Simulation summary

PBE predicts that the (101) surface of CuO (space group P42/mmc) (10.2 Å film) has a mean distance to the closest neighbouring atom of 1.899 Å, a distance between the top and bottom atomic planes of the slab of 8.769 Å and a minimum distance between any two atoms of 1.846 Å.

PBEsol gives a (100) slab of monoclinic Sc3In2N5 (space group C2/m) (18.6 Å thick film) a mean distance to the closest neighbouring atom of 2.158 Å, a distance between the top and bottom atomic planes of the slab of 17.48 Å and a minimum distance between any two atoms of 2.009 Å.

PBE+D3(BJ) gives an isolated sheet of trigonal In2SeS (space group P3m1) (3-layer) a mean distance to the closest neighbouring atom of 2.593 Å, a thickness d from the bottommost to the topmost atom of 21.63 Å and a mean interlayer spacing ⟨d⟩ of 8.178 Å.

PBEsol gives a (100) slab of orthorhombic TaNbN2 (space group Imm2) (4.4 Å thick film) a mean distance to the closest neighbouring atom of 2.094 Å, a distance between the top and bottom atomic planes of the slab of 2.795 Å and a minimum distance between any two atoms of 2.038 Å.

PBEsol predicts that a (0001) slab of hexagonal Mo3TlSe3 (space group P63/m) (11.2 Å thick film) has a mean distance to the closest neighbouring atom of 2.666 Å, a distance between the top and bottom atomic planes of the slab of 8.999 Å and a minimum distance between any two atoms of 2.470 Å.

r2SCAN gives a (100) slab of monoclinic Sc5InN6 (space group C2/m) (14.3 Å thick film) a mean distance to the closest neighbouring atom of 2.168 Å, a distance between the top and bottom atomic planes of the slab of 12.76 Å and a minimum distance between any two atoms of 2.110 Å.

r2SCAN predicts that the (10-10) surface of Cd3MgZn2O6 (space group P31m) (15.2 Å film) has a mean distance to the closest neighbouring atom of 1.996 Å, a distance between the top and bottom atomic planes of the slab of 13.99 Å and a minimum distance between any two atoms of 1.864 Å.

PBEsol predicts that a (010) slab of monoclinic hafnium oxide (space group P21/c) (10.4 Å thick film) has a mean distance to the closest neighbouring atom of 2.025 Å, a distance between the top and bottom atomic planes of the slab of 9.347 Å and a minimum distance between any two atoms of 1.911 Å.

PBE gives a (001) slab of orthorhombic W2MoSi6 (space group C222) (6.6 Å thick film) a mean distance to the closest neighbouring atom of 2.536 Å, a distance between the top and bottom atomic planes of the slab of 4.546 Å and a minimum distance between any two atoms of 2.454 Å.

PBEsol gives a (110) slab of monoclinic Li2ScAg2 (space group C2/m) (6.9 Å thick film) a mean distance to the closest neighbouring atom of 2.687 Å, a distance between the top and bottom atomic planes of the slab of 7.202 Å and a minimum distance between any two atoms of 2.634 Å.

PBEsol predicts that a (001) film of SnSb (about 9 Å thick, with Ge for the outermost Sn) has a mean distance to the closest neighbouring atom of 2.856 Å, a thickness d from the bottommost to the topmost atom of 5.893 Å and a distance from a substituted site to the nearest host atom in the film of 2.765 Å.

PBE predicts that a (110) slab of C49 hafnium disilicide (space group Cmcm) (3.6 Å thick film) has a mean distance to the closest neighbouring atom of 2.472 Å, a distance between the top and bottom atomic planes of the slab of 2.239 Å and a minimum distance between any two atoms of 2.395 Å.

PBE predicts that a (010) slab of orthorhombic Sn2S3Te (space group Imm2) (8.0 Å thick film) has a mean distance to the closest neighbouring atom of 2.593 Å, a distance between the top and bottom atomic planes of the slab of 7.757 Å and a minimum distance between any two atoms of 2.496 Å.

PBE predicts that a (110) slab of cubic TiRuAgAl (space group F-43m) (8.9 Å thick film) has a mean distance to the closest neighbouring atom of 2.562 Å, a distance between the top and bottom atomic planes of the slab of 7.124 Å and a minimum distance between any two atoms of 2.438 Å.

PBEsol predicts that a (110) slab of cubic Ag2CoSn (space group F-43m) (9.0 Å thick film) has a mean distance to the closest neighbouring atom of 2.667 Å, a distance between the top and bottom atomic planes of the slab of 7.304 Å and a minimum distance between any two atoms of 2.579 Å.

PBE predicts that a (100) slab of tetragonal RuPdNiSi6 (space group I4mm) (5.9 Å thick film) has a mean distance to the closest neighbouring atom of 2.358 Å, a distance between the top and bottom atomic planes of the slab of 4.085 Å and a minimum distance between any two atoms of 2.271 Å.